According to WC, CdSb in Pbca (remark: doubtful: the gap is so narrow that the bands may be crossed or inverted) has a theoretical smallest direct gap of 0.265 eV.